DFT results

Q: What does optB88-vdW give for a sheet of ReWSe3S?
A: The density of states within about 0.4 eV of the Fermi level is 0.406 states/eV per atom.